Zn in place of one Ru atom 4.2 Å below the Ru(0001) surface by r²SCAN+rVV10 on rescaled rev-vdW-DF2 geometries (remark: the same calculation in rev-vdW-DF2 missed its lab check on pure metals) -> substitution energy (Zn taken from solid Zn, Ru returned to solid Ru) 0.41 eV
gaseous GeH2Et⁺, singlet, cation of: ethyldihydridogermanium by ωB97X-D3(BJ) -> Hirshfeld charge on the Ge atom 0.77 e, Hirshfeld charge on each lone H on the central Ge 0.03 e, Hirshfeld charge on the ethyl ligand 0.18 e
Ti(HF)(NH)F$_3$ on N/Ti-terminated TiN(100) by optB88-vdW//rev-vdW-DF2 (remark: the same calculation in rev-vdW-DF2 missed its lab check; some starts fell apart, so it may be short-lived) -> formation energy (against Ti(s), HF(g), NH3(g) and H2(g)) -8.47 eV
pair of neutral Ar and Sc atoms in vacuum, lowest-energy state found, classical scattering from the repulsive branch, Sc incident on Ar at rest, as a function of laboratory energy by scalar-relativistic r²SCAN (remark: not checked against measurements) -> nuclear stopping cross section (at 213 eV) 379 eV Å², nuclear stopping cross section (at 638 eV) 636 eV Å², nuclear stopping cross section (at 2125 eV) 993 eV Å², nuclear stopping cross section (at 6376 eV) 1310 eV Å²
bare (0001) surface of α-Al$_2$O$_3$, C atom (in CH3; bonded to 3 H, and to Al of the surface; one of 2 alike) of reacted GaMe3 (split into CH3Ga (on O) and 2 × CH3 (on Al)), at a coverage of 0.73/nm² by r²SCAN ΔSCF on r²SCAN+rVV10 geometries (remark: its lab check passed, but had no case like this; other products may be lower) -> core-level C 1s binding energy (from the vacuum level of the adsorbate-free surface, calibrated to one measured line) 287.83 eV
CdS (P63mc), I1 stacking fault on (0001), under 3% tensile strain along the plane's normal, counting the work against that constant stress, repeated every 52 Å by TASK on r²SCAN geometries (remark: not checked against measurements) -> calculated band gap narrowing 0.009 eV, valence band edge relative to the perfect crystal's 0.002 eV, conduction band edge relative to the perfect crystal's -0.007 eV
Sc(CH3NC(CH3)NCH2) adsorbed on Sc/Si-terminated ScSi(010) (axes c < a < b) by RPBE//rev-vdW-DF2 (remark: the same calculation in rev-vdW-DF2 missed its lab check) -> formation energy (against Sc(s), CH4(g), NH3(g) and H2(g)) 4.86 eV
the gas-phase dissociation CF2CFCF2 → C2F3 + CF2, parent molecule: pentafluoroallyl radical by B2GP-PLYP-D3(BJ)//ωB97X-D3(BJ) (remark: not checked against measurements) -> bond dissociation energy at 0 K 3.29 eV
wurtzite AlN with 8.33% Sc on the cation sublattice, fully relaxed, single Al$_{44}$Sc$_4$N$_{48}$ SQS by r²SCAN+rVV10 -> longitudinal sound speed along c at open circuit 10.50 km/s
HfSiO$_4$ (I4$_1$/amd), La incorporated on the Hf sublattice, lowest-energy configuration for each charge state by DD-r²SCAN (remark: the supercell may bias an open shell's anisotropy; not checked against measurements) -> slope of the formation energy with tensile biaxial strain in the (001) plane (charge +1, Fermi level at the valence band top) -309 meV/%, slope of the formation energy with tensile strain under uniaxial stress along [100] (charge +1, Fermi level at the valence band top, minimum over orientations) -149 meV/%, slope of the formation energy with tensile strain under uniaxial stress along [100] (charge +1, Fermi level at the valence band top, maximum over orientations) -143 meV/%
monoclinic HfO$_2$, Tc incorporated on the Hf sublattice, overall spin moment 0 μB when the defect charge is -3, 1 μB when it is -4, metastable arrangement when it is -3 by HISS (remark: one charge is never the lowest (negative U); a lower electronic state was found; such values missed their lab check) -> emission width at 0 K (electron capture at charge -3) 0.50 eV
the gas-phase dissociative ionization e⁻ + As(tBu)Cl2 → AsCl2 + tBu⁺ + 2 e⁻ by B2GP-PLYP-D3(BJ)//ωB97X-D3(BJ) (remark: not checked against measurements) -> thermochemical threshold energy at 0 K 9.20 eV
scission of CH$_2$C* into CHC* and H* on the (011) face of IrSi terminated by Si (axes b < a < c) by rev-vdW-DF2 (remark: not checked against measurements) -> reaction energy (each species adsorbed separately) 0.34 eV
Si$_{0.5}$Ge$_{0.5}$(100)-(2×1) with its dimer atoms each bearing one Cl, etch step (*Si)SiCl3 + HCl(g) → *SiH + SiCl4(g) (HCl breaking the last Si-Si back bond; once the site has reacted with 2 HCl), 1.22 nm^2 surface supercell by r²SCAN+rVV10 (remark: this method missed its lab check on barriers; a higher saddle may lie on the way; a lower path may exist; includes the strain of a crowded layer; one random arrangement of the alloy) -> activation barrier (from the adsorbed state) 1.93 eV, transition-state energy (relative to the separated reactants) 1.75 eV, reverse barrier (from the adsorbed products) 3.67 eV, overall barrier (largest rise from any state to a later one, desorption included) 1.93 eV
bare TiSi$_2$(001) (C54 phase) vs OH-terminated amorphous SiO$_2$ (4.1 groups/nm²), initial uptake of tricarbonyl(trimethylenemethane)ruthenium after the inhibitor pyridine (100 Pa; a full layer wherever it stays), precursor partial pressure 10 Pa by transition-state theory on rev-vdW-DF2//r²SCAN+rVV10 (no better than guessing on published processes) (remark: this method missed its lab check on sticking probabilities; first steps on ideal surfaces, not a film's selectivity; one patch of a glass that a learned potential made; the reference surface relaxed to a lower form; the slab has a lower form; this approach missed its lab check on selectivity; uptake on TiSi2(001) is rough) -> log10 of the uptake rate on TiSi2(001) over that on SiO2 (150 °C) -21.4
cleavage of free ReCl$_5$⁺ into ReCl$_4$ and Cl with the charge retained on the Cl fragment by ωB97M-V//ωB97X-D3(BJ) (remark: not checked against measurements) -> dissociation energy at 0 K 5.89 eV
ZnO, Zn monovacancy, spin-polarized, total moment 1 μB at charge state -1 and 0 μB at charge state -2 by HISS (remark: such values missed their lab check) -> relaxation energy (charge -1, from the geometry of charge -2) 0.91 eV, Huang Rhys factor (charge -1, from the geometry of charge -2) 28, effective phonon energy (charge -1, along the -1/-2 configuration coordinate) 28 meV, relaxation energy (charge -2, from the geometry of charge -1) 1.08 eV, Huang Rhys factor (charge -2, from the geometry of charge -1) 28, effective phonon energy (charge -2, along the -1/-2 configuration coordinate) 35 meV
a-SiO$_2$ surface at a coverage of 4.1 F nm⁻², etch step (*O)2SiF2 + HF(g) + H2O(g) → (*O)SiF3 + *OH + H2O(g) (HF breaking the Si-O back bond, with H2O as the proton's relay), attack on the 1.61 Å bond of the Si with pre-reaction bonds to F (1.56, 1.58 Å) and O (1.60, 1.61 Å), in a cell of 1.45 nm² by rev-vdW-DF2//r²SCAN+rVV10 (remark: not checked against measurements; one patch of a glass that a learned potential made; one site of one small amorphous model; the surface is metastable, as it has a lower form) -> co-adsorption energy of both molecules before reaction (negative if bound) -0.98 eV, reaction energy (from the separated reactants to the separated products) -0.30 eV, reaction energy (from the separated reactants to the adsorbed products, before desorption) -0.88 eV, desorption energy of the gaseous product 0.58 eV
pristine C54-TiSi$_2$(001), reaction MoCl5 → MoCl4* + Cl* at a full inhibitor layer of acetic acid (bound by AcOH → C2H3O2* + H*; 3.2 per nm²), simulation cell cross-section 1.57 nm² by optB88-vdW//r²SCAN+rVV10 (remark: not checked against measurements; an unconfirmed saddle; the slab has a lower form) -> transition-state energy (relative to the separated reactants) -1.55 eV, activation barrier (from the adsorbed state) 0.12 eV, shift of the transition-state energy by the inhibitor (inhibited less uninhibited surface, each at its best site) 5.25 eV
wurtzite AlN (P63mc), S on N's site, with the pure elements as reservoirs by hybrid DFT (HSE06) (remark: not checked against measurements) -> formation energy with Fermi level in mid gap 2.15 eV, most stable charge with Fermi level in mid gap 1 e, formation energy with Fermi level at valence band top (charge +1) -0.65 eV, formation energy with Fermi level at valence band top (charge 0) 4.66 eV
the aqueous cleavage of the Si-O bond of Si(CH2NH2)(OH)2-OSiH3 (a cluster model of a low-k film or a silane's monolayer) by OH⁻, 3 further explicit waters, etchant at 1 mol/L, associative path by LC-ωPBE-D3(BJ)/SMD//B3LYP-D4 (remark: this method missed its lab check) -> Gibbs energy barrier at 25 °C (largest rise from the reactants or any minimum reached first) 63.7 kJ/mol, log10 of the Eyring rate per bond in s⁻¹ (25 °C, 1 mol/L of etchant) 1.6
organosilicate glass (SiCOH) with one methyl group to three Si (modelled as Si30C10O55H30), reaction Si-O + H2O → Si-OH + H-O of one molecule with one Si-O bond, at one 1.62 Å bond picked for a low transition state, with the attacked Si bonded to 4 O, and the leaving O to 2 Si at an angle of 122° to the bond, in the product by r²SCAN+rVV10 (remark: the glass is a bond-switching model) -> Bader charge of the attacked Si 3.25 e, Bader charge of the leaving O -1.46 e, Bader charge of the molecule's O -1.50 e, Bader charge of the transferred H 0.65 e
6-layer stack of BN in Ab Bc Ca Ab Bc Ca stacking, stacking order: bottom → top, anions: uppercase by rev-vdW-DF2 (remark: not checked against measurements) -> calculated band gap 3.73 eV
reaction Ni(dmap)2* + H* → Ni(dmap)* + Hdmap* on Si-terminated NiSi2(111), Hdmap: 1-dimethylamino-2-propanol, dmap: 1-dimethylamino-2-propoxide by rev-vdW-DF2 (remark: this method missed its lab check; the path may rise further; only an estimate, as no saddle converged) -> activation barrier from the separately adsorbed reactants 1.36 eV
a-Y$_2$Si$_2$O$_7$, reaction Y-O + H2O → Y-OH + H-O of one molecule with one Y-O bond, at one representative 2.19 Å Y–O bond, attacked Y coordinated by 7 O, leaving O by 1 Si and 2 Y at 108° and 141° to that bond by rev-vdW-DF2 on r²SCAN+rVV10 geometries (remark: not checked against measurements; a learned potential made the glass; other bonds change too; the search is unsure in glasses with a metal) -> energy of the molecule beside the bond before it reacts (relative to the free gas and the empty glass) 0.54 eV
gaseous Mo(NH2)(OH)Cl4 by ωB97X-D3(BJ) -> dipole moment 3.45 D
gas-phase ion-pair formation e⁻ + PhSH → C6H5S⁺ (SMILES [S]c1ccccc1) + H⁻ + e⁻, parent molecule: benzenethiol by PBE0-D3(BJ)//ωB97X-D3(BJ) (remark: not checked against measurements; a ground state's spin is unsure) -> thermochemical threshold energy at 0 K 11.09 eV
the reaction RhCl(PF3)2* + BH2* → Rh(PF3)2* + BH2Cl* on Rh(111) by RPBE//rev-vdW-DF2 (remark: further bonds break past the saddle) -> activation barrier from the separately adsorbed reactants 0.37 eV
gas-phase ion-pair formation e⁻ + GeMe2I → GeMe2⁺ + I⁻ + e⁻ by ωB97M-V//ωB97X-D3(BJ) (remark: not checked against measurements) -> thermochemical threshold energy at 0 K 6.70 eV
hydrogen-containing amorphous carbon (36 at.% H, cell formula C$_{96}$H$_{54}$), one He atom, in the limiting constriction of one cell, whose centre lies 1.68 Å from the nearest atom of the undistorted network, shortest contact 1.77 Å for He···H by PBE0-D3(BJ) on r²SCAN+rVV10 geometries (remark: not checked against measurements; the glass is a bond-switching model) -> barrier to permeation (highest point of the easiest path through the glass, relative to the free gas) 0.41 eV, barrier to diffusion (highest point of the easiest path through the glass, relative to the lowest site) 0.43 eV
gaseous Mo(OAc)2⁻, sextet, anion of: bis(acetato)molybdenum by B2GP-PLYP-D3(BJ)//ωB97X-D3(BJ) (remark: a ground state's spin is unsure) -> electronic energy of the quartet relative to the sextet 0.17 eV
gaseous tetramethoxozirconium (Zr(OMe)4), O atom (bonded to C and Zr; one of 4 alike), isolated, in vacuum by r²SCAN ΔSCF on r²SCAN+rVV10 geometries (remark: its lab check passed, but lacked some of these elements) -> core-level O 1s binding energy (from the vacuum level, calibrated to one measured line) 536.77 eV, core-level O 1s binding-energy shift (relative to O bonded to 2 H in gaseous H2O) -3.13 eV, initial-state part of the O 1s shift (relative to O bonded to 2 H in gaseous H2O) -0.76 eV, final-state (screening) part of the O 1s shift (relative to O bonded to 2 H in gaseous H2O) -2.37 eV